When the reaction WF5* + H2 → WHF4* + HF on amorphous HfO2 with 6.7 OH per nm² plus the O-WF5* groups left by O-H* + WF6 → O-WF5* + HF (1.19 nm² cell, gas at 10 Pa) is calculated with transition-state theory on r2SCAN+rVV10 (remark: not checked against measurements; one patch of a glass that a learned potential made; the precursor's own reaction is doubtful), the Arrhenius activation energy of the reaction from the adsorbed state (250 °C) is 1.61 eV, the log10 of the prefactor of the reaction from the adsorbed state in s⁻¹ (250 °C) is 10.6, the log10 of the rate constant of the reaction from the adsorbed state in s⁻¹ (250 °C) is -5.0, the log10 of the reverse rate constant in s⁻¹ (250 °C) is 1.8, the Arrhenius activation energy of desorption of the gaseous product (250 °C) is 0.41 eV and the log10 of the prefactor of desorption of the gaseous product in s⁻¹ (250 °C) is 15.5.
When the reaction Co(CO)3(NO) → Co(CO)2(NO)* + CO at a full inhibitor layer of (dimethylamino)trimethylsilane (bound by SiMe3(NMe2) + H* → SiC3H9* + C2H7N; 0.7 per nm²) on methylated amorphous SiO2 (a model of SiOCH), with 2.8 Si-CH3 and 1.4 OH per nm² (1.45 nm² cell, gas at 10 Pa) is calculated with transition-state theory on ωB97M-V//r2SCAN+rVV10 (remark: not checked against measurements; from a constrained structure, not a true saddle; its electronic state is in doubt; one patch of a glass that a learned potential made; the slab may have a lower form; with estimated vibrations), the Arrhenius activation energy of the reaction from the adsorbed state (250 °C) is 1.05 eV, the log10 of the rate constant of the reaction from the adsorbed state in s⁻¹ (250 °C) is 3.1, the log10 of the reverse rate constant in s⁻¹ (250 °C) is 11.5 and the log10 of the reaction probability per collision (250 °C) is -9.1.